At the transition-state theory on PBEsol with r2SCAN+rVV10's prefactor level, Ru/Cu(100) (single adatom, 1.5% biaxial compression) (remark: not checked against measurements; the prefactor is assumed, and may be tenfold off) shows a rate per path of exchange with a surface atom (25 °C) of 0.0077 s⁻¹, a rate per path of exchange with a surface atom (100 °C) of 6.9 s⁻¹, a rate per path of exchange with a surface atom (250 °C) of 16000 s⁻¹ and a rate per path of exchange with a surface atom (400 °C) of 1.2e+06 s⁻¹.
According to transition-state theory on RPBE with r2SCAN+rVV10's prefactor, a single Mo adatom on Al(111) (remark: the same calculation in r2SCAN+rVV10 missed its lab check on barriers; a lower route may have been missed; a lower site may have been missed; functionals disagree on its spin; the prefactor is assumed, and may be tenfold off; only a scale, as the barrier is under 3 kT) has a rate per path of exchange with a surface atom (400 °C) of 3.3e+11 s⁻¹.
According to transition-state theory on r2SCAN+rVV10 with PBEsol's prefactor, Pd/Pt(110) (single adatom) (remark: this method missed its lab check on barriers; the slab's magnetism may be an artefact; the prefactor is assumed, and may be tenfold off) has a rate per path of exchange with a surface atom (25 °C) of 0.0047 s⁻¹, a rate per path of exchange with a surface atom (100 °C) of 4.3 s⁻¹, a rate per path of exchange with a surface atom (250 °C) of 10000 s⁻¹ and a rate per path of exchange with a surface atom (400 °C) of 750000 s⁻¹.
At the transition-state theory on PBEsol level, a single Mo adatom on Ru(0001) with In in a quarter of its top layer (remark: not checked against measurements; the added element's arrangement is assumed; the prefactor is assumed, and may be tenfold off) shows a rate per path of exchange with a surface atom (25 °C) of 6.5e-28 s⁻¹, a rate per path of exchange with a surface atom (100 °C) of 6.3e-20 s⁻¹, a rate per path of exchange with a surface atom (250 °C) of 8.1e-11 s⁻¹ and a rate per path of exchange with a surface atom (400 °C) of 9e-06 s⁻¹.
According to transition-state theory on PBEsol with r2SCAN+rVV10's prefactor, a single Co adatom on one layer of pseudomorphic Ag on Mo(110) (remark: not checked against measurements; the clean slab's structure differs between functionals; the added element's arrangement is assumed; the prefactor is assumed, and may be tenfold off) has a rate per path of exchange with a surface atom (25 °C) of 0.0032 s⁻¹, a rate per path of exchange with a surface atom (100 °C) of 3.1 s⁻¹, a rate per path of exchange with a surface atom (250 °C) of 8100 s⁻¹ and a rate per path of exchange with a surface atom (400 °C) of 630000 s⁻¹.
At the transition-state theory on RPBE with PBEsol's prefactor level, Mo/Ti(0001) (single adatom, 1.5% biaxial tensile strain) (remark: not checked against measurements; functionals disagree on its spin; the prefactor is assumed, and may be tenfold off) shows a rate per path of exchange with a surface atom (25 °C) of 0.50 s⁻¹, a rate per path of exchange with a surface atom (100 °C) of 170 s⁻¹, a rate per path of exchange with a surface atom (250 °C) of 130000 s⁻¹ and a rate per path of exchange with a surface atom (400 °C) of 5.1e+06 s⁻¹.
At the transition-state theory on RPBE with r2SCAN+rVV10's prefactor level, a single Co adatom on Ta(110) with Sn in a quarter of its top layer (remark: not checked against measurements; functionals disagree on its spin; the added element's arrangement is assumed; the prefactor is assumed, and may be tenfold off) shows a rate per path of exchange with a surface atom (25 °C) of 260 s⁻¹, a rate per path of exchange with a surface atom (100 °C) of 27000 s⁻¹, a rate per path of exchange with a surface atom (250 °C) of 5.4e+06 s⁻¹ and a rate per path of exchange with a surface atom (400 °C) of 1e+08 s⁻¹.
At the transition-state theory on RPBE with PBEsol's prefactor level, one adsorbed rhodium atom on the (110) surface of Rh (remark: the same calculation in r2SCAN+rVV10 missed its lab check on barriers; functionals disagree on its spin; the prefactor is assumed, and may be tenfold off) shows a rate per path of exchange with a surface atom (25 °C) of 0.11 s⁻¹, a rate per path of exchange with a surface atom (100 °C) of 49 s⁻¹, a rate per path of exchange with a surface atom (250 °C) of 49000 s⁻¹ and a rate per path of exchange with a surface atom (400 °C) of 2.2e+06 s⁻¹.
At the transition-state theory on PBEsol with r2SCAN+rVV10's prefactor level, one Cu atom adsorbed on W(110) containing 25 at.% Cu in the topmost layer (remark: not checked against measurements; the added element's arrangement is assumed; the prefactor is assumed, and may be tenfold off) shows a rate per path of exchange with a surface atom (25 °C) of 0.11 s⁻¹, a rate per path of exchange with a surface atom (100 °C) of 52 s⁻¹, a rate per path of exchange with a surface atom (250 °C) of 60000 s⁻¹ and a rate per path of exchange with a surface atom (400 °C) of 3e+06 s⁻¹.
At the transition-state theory on RPBE level, one adsorbed nickel atom on the (100) surface of Ni (remark: the same calculation in r2SCAN+rVV10 missed its lab check on barriers; the prefactor is assumed, and may be tenfold off) shows a rate per path of exchange with a surface atom (25 °C) of 8e-06 s⁻¹, a rate per path of exchange with a surface atom (100 °C) of 0.028 s⁻¹, a rate per path of exchange with a surface atom (250 °C) of 310 s⁻¹ and a rate per path of exchange with a surface atom (400 °C) of 54000 s⁻¹.
At the transition-state theory on RPBE with r2SCAN+rVV10's prefactor level, a single Ru adatom on Mg(0001) (remark: the same calculation in r2SCAN+rVV10 missed its lab check on barriers; the adatom is metastable, as it's lower once it enters or rearranges the surface; functionals disagree on its spin; the prefactor is assumed, and may be tenfold off) shows a rate per path of exchange with a surface atom (25 °C) of 5.3e+10 s⁻¹ and a rate per path of exchange with a surface atom (100 °C) of 1.1e+11 s⁻¹.
According to transition-state theory on r2SCAN+rVV10 with RPBE's prefactor, a single Ru adatom on Co(0001) with Ga in a quarter of its top layer (remark: not checked against measurements; the added element's arrangement is assumed; the prefactor is assumed, and may be tenfold off) has a rate per path of exchange with a surface atom (25 °C) of 2e-09 s⁻¹, a rate per path of exchange with a surface atom (100 °C) of 3.1e-05 s⁻¹, a rate per path of exchange with a surface atom (250 °C) of 1.9 s⁻¹ and a rate per path of exchange with a surface atom (400 °C) of 850 s⁻¹.
At the transition-state theory on RPBE with r2SCAN+rVV10's prefactor level, Ru/Au(100) (single adatom) (remark: the same calculation in r2SCAN+rVV10 missed its lab check on barriers; the adatom is metastable, as it's lower once it enters or rearranges the surface; the prefactor is assumed, and may be tenfold off) shows a rate per path of exchange with a surface atom (25 °C) of 8.7e+09 s⁻¹, a rate per path of exchange with a surface atom (100 °C) of 3.1e+10 s⁻¹ and a rate per path of exchange with a surface atom (250 °C) of 1.3e+11 s⁻¹.